First-principles data

Task: estimate the r2SCAN+D3(BJ)-ATM result for a Mo_Nb center in LiSc2NbO6 (lithium scandium niobium oxide) (space group R3, No. 146) (1 out of 4).
Answer: total spin moment m_s of the cell 1 μB

Task: estimate the HISS result for a neutral V_P center (site 1 of 3) in ordered InP0.375As0.5Sb0.125 (space group R3m, No. 160) (simulation box of 48 atoms) (remark: doubtful).
Answer: total spin moment m_s of the cell 0.291 μB and maximum local spin moment 0.051 μB

Task: estimate the r2SCAN+rVV10 result for F substituting for O (site 1 of 3) in CaSeO4 (space group Cmce) (1 in 16).
Answer: total spin moment m_s of the cell 1 μB and maximum local spin moment 0.194 μB

Q: What does r2SCAN meta-GGA give for a Fe_Mn center in PdBi2MnO6 (palladium bismuth manganese oxide) (space group R3, No. 146) (1 out of 4) (remark: not the ground state; doubtful: the cells may be in different spin or electronic states, so their differences needn't come from the stated change)?
A: The total spin moment m_s of the cell is 17 μB.

Task: estimate the DFT-LDA result for a neutral V_Ca center in ordered RbSr0.5Ca0.5As (space group P-4m2, No. 115) (simulation box of 24 atoms) (remark: doubtful: the moment doesn't fit the electron count, so bands are partly filled on this k-mesh).
Answer: total spin moment m_s of the cell 1.852 μB and maximum local spin moment 0.153 μB

Q: What does TM give for a neutral V_O center in HCuOF (space group P2_1/c, No. 14) (simulation box of 32 atoms)?
A: The total spin moment m_s of the cell is 0.001 μB and the maximum local spin moment is 0.667 μB.

Task: estimate the DFT (PBEsol) result for a Ti_Zr center in Zr2MoB6 (zirconium molybdenum boride) (space group P6/mmm, No. 191) (1 out of 12) (remark: doubtful: the cells may be in different spin or electronic states, so their differences needn't come from the stated change).
Answer: total spin moment m_s of the cell 2.505 μB

Task: estimate the DFT (PBEsol) result for a Bi_Pd center (site 2 of 2) in Ba2CaPd3O6 (barium calcium palladium oxide) (space group Fmmm, No. 69) (1 out of 6) (remark: doubtful: the moment doesn't fit the electron count, so bands are partly filled on this k-mesh).
Answer: total spin moment m_s of the cell 0.852 μB and maximum local spin moment 0.104 μB

Task: estimate the SCAN+rVV10 result for a Cl_O center in beryllium monoxide (space group F-43m, No. 216) (1 out of 27) (remark: doubtful).
Answer: total spin moment m_s of the cell 0.407 μB and maximum local spin moment 0.011 μB

Task: estimate the HSE06 hybrid DFT result for Mn substituting for V in Mg2VO4 (space group Fd-3m) (1 in 4).
Answer: total spin moment m_s of the cell 6 μB and maximum local spin moment 3.720 μB

Task: estimate the DD-RSH-CAM result for a Sn_As center in ScAsS3 (space group Pnma, No. 62) (1 out of 8).
Answer: total spin moment m_s of the cell 1 μB and maximum local spin moment 0.282 μB

Task: estimate the PBEsol+U result for an Au_Cu center in GeCu2O4 (space group C2/c, No. 15) (1 out of 8) (remark: doubtful).
Answer: total spin moment m_s of the cell 0.348 μB and maximum local spin moment 0.643 μB

Task: estimate the HISS result for P substituting for O in LuSb2O4Cl (space group P4/mmm) (1 in 16).
Answer: total spin moment m_s of the cell 1 μB and maximum local spin moment 0.506 μB

Task: estimate the DFT-LDA result for a neutral V_O center (site 1 of 3) in nickel(II) diselenite (space group C2/c, No. 15) (simulation box of 32 atoms).
Answer: total spin moment m_s of the cell 0.000 μB and maximum local spin moment 1.525 μB

Task: estimate the DFT (PBEsol) result for a N_O center (3-fold site) in La2PbSnO6 (lanthanum lead tin oxide) (space group R3, No. 146) (1 out of 24).
Answer: total spin moment m_s of the cell 1 μB and maximum local spin moment 0.255 μB

Task: estimate the DFT (PBEsol) result for a neutral V_Al center in Zr3CoAl3Sn2 intermetallic (space group P31m, No. 157) (simulation box of 27 atoms).
Answer: total spin moment m_s of the cell 0.000 μB and maximum local spin moment 0.000 μB

Q: What does TM give for Cl substituting for O (site 4 of 4) in LaTiP2O8 (space group C2) (1 in 32)?
A: The total spin moment m_s of the cell is 5 μB and the maximum local spin moment is 1.308 μB.

Task: estimate the r2SCAN+rVV10 result for a N_O center (site 1 of 2) in CrPO4F (space group C2/c, No. 15) (1 out of 16).
Answer: total spin moment m_s of the cell 7 μB and maximum local spin moment 1.891 μB

Task: estimate the r2SCAN+D3(BJ)-ATM result for a neutral B_i center in TiRuO3 (titanium ruthenium oxide) (space group R-3, No. 148) (simulation box of 40 atoms).
Answer: total spin moment m_s of the cell 1 μB and maximum local spin moment 0.498 μB

Task: estimate the r2SCAN+rVV10 result for Ir substituting for Cu in 2H-YCuO2 (space group P63/mmc) (12.5% Ir).
Answer: total spin moment m_s of the cell 2 μB and maximum local spin moment 1.544 μB

Task: estimate the r2SCAN+D3(BJ)-ATM result for an O_F center (next to 2 Cd) in ordered RbMg0.5Cd0.5F3 (space group P4/mmm, No. 123) (1 out of 18).
Answer: total spin moment m_s of the cell 1 μB and maximum local spin moment 0.880 μB

Q: What does HSE06 hybrid DFT give for a neutral O_i center in Mn5PtNi6 intermetallic (space group Pmmm, No. 47) (simulation box of 24 atoms)?
A: The total spin moment m_s of the cell is 48.13 μB.

Q: What does r2SCAN meta-GGA give for a neutral La_i center in NaSrLaBr6 (sodium strontium lanthanum bromide) (space group P3, No. 143) (simulation box of 27 atoms)?
A: The total spin moment m_s of the cell is 3 μB and the maximum local spin moment is 0.718 μB.

Task: estimate the optB88-vdW result for Co substituting for Mg in Mg2SiO4 (space group Fd-3m) (1 in 16).
Answer: total spin moment m_s of the cell 3 μB and maximum local spin moment 2.518 μB